Crystal  Space group  System  Functional  Result
TaNb2WC4  #166  R-3m ordering, 20% unlike pairs  MACE-MPA-0 (machine-learned potential)  G_Hill 80.21 GPa; Young's modulus (Voigt–Reuss–Hill average) 223.3 GPa; Γ-point frequency of the computational cell's topmost phonon branch 665.1 1/cm; total energy minus that of the R3m configuration in which 20% of pairs are unlike 0.768 meV/atom; Hill-averaged Poisson ratio 0.392; polycrystalline longitudinal elastic wave velocity v_l 6.352 km/s
Cu2HgSiSeS2Te  #8  -  DFT-r2SCAN  G_Hill 24.38 GPa; Young's modulus (Voigt–Reuss–Hill average) 64.87 GPa; Hill-averaged Poisson ratio 0.331; polycrystalline longitudinal elastic wave velocity v_l 4.053 km/s; isotropic aggregate V_S 2.039 km/s
Zr6RuSi2  #189  -  SevenNet-l3i5 (machine-learned potential)  G_Hill 40.14 GPa; Young's modulus (Voigt–Reuss–Hill average) 108.2 GPa; elastic stiffness coefficient c11 189.2 GPa; elastic stiffness coefficient c12 101.4 GPa; elastic stiffness coefficient c13 98.37 GPa; elastic stiffness coefficient c33 125.8 GPa
Ta2W3Ti2  R-3m  on the lattice of Ta2W3Mo2  PET-OMat-S (machine-learned potential)  G_Hill 34.48 GPa; Young's modulus (Voigt–Reuss–Hill average) 97.84 GPa; elastic stiffness coefficient c11 246.6 GPa; elastic stiffness coefficient c12 176.2 GPa; elastic stiffness coefficient c13 179.2 GPa; elastic stiffness coefficient c33 248.0 GPa
KAgPtF6  P312  -  DFT-PBEsol  G_Hill 8.31 GPa; Young's modulus (Voigt–Reuss–Hill average) 22.34 GPa; elastic stiffness coefficient c11 52.16 GPa; elastic stiffness coefficient c12 37.48 GPa; elastic stiffness coefficient c13 16.65 GPa
HfSe2  #194  -  r²SCAN+D3(BJ)  G_Hill 19.65 GPa; Young's modulus (Voigt–Reuss–Hill average) 50.28 GPa; ΔE (vs. Pnma phase) -60.35 meV/atom; Hill-averaged Poisson ratio 0.279
Ga5Al3Sb6As2  Cm  -  PET-OMat-S (machine-learned potential)  G_Hill 30.16 GPa; Young's modulus (Voigt–Reuss–Hill average) 75.08 GPa; Hill-averaged Poisson ratio 0.245; empirically predicted hardness H_V 4.554 GPa; polycrystalline longitudinal elastic wave velocity v_l 4.313 km/s; isotropic aggregate V_S 2.507 km/s
Ga5AsSe4  #71  -  MACE-MPA-0 (machine-learned potential)  G_Hill 30.27 GPa; Young's modulus (Voigt–Reuss–Hill average) 77.20 GPa; Hill-averaged Poisson ratio 0.275; polycrystalline longitudinal elastic wave velocity v_l 4.079 km/s; isotropic aggregate V_S 2.272 km/s; Debye temperature (elastic) 273.3 K
Ca2LiGe3Al4  #115  -  MACE-MPA-0 (machine-learned potential)  G_Hill 12.48 GPa; Young's modulus (Voigt–Reuss–Hill average) 34.46 GPa; elastic stiffness coefficient c11 71.80 GPa; elastic stiffness coefficient c12 36.27 GPa; elastic stiffness coefficient c13 34.59 GPa; elastic stiffness coefficient c33 77.25 GPa
SrHfTeO6  #149  -  DFT-PBEsol  G_Hill 44.24 GPa; Young's modulus (Voigt–Reuss–Hill average) 114.8 GPa; elastic stiffness coefficient c11 217.8 GPa; elastic stiffness coefficient c12 109.8 GPa; elastic stiffness coefficient c13 52.01 GPa
Ba5CuZn4  #123  -  PET-MAD-S 1.6 (machine-learned potential)  G_Hill 14.64 GPa; Young's modulus (Voigt–Reuss–Hill average) 36.52 GPa; elastic stiffness coefficient c11 41.25 GPa; elastic stiffness coefficient c12 15.51 GPa; elastic stiffness coefficient c13 15.32 GPa; elastic stiffness coefficient c33 42.31 GPa
Mg2BeCd3Te6  #156  -  PET-MAD-S 1.6 (machine-learned potential)  G_Hill 13.44 GPa; Young's modulus (Voigt–Reuss–Hill average) 36.13 GPa; elastic stiffness coefficient c11 58.03 GPa; elastic stiffness coefficient c12 28.43 GPa; elastic stiffness coefficient c13 25.65 GPa; elastic stiffness coefficient c33 73.69 GPa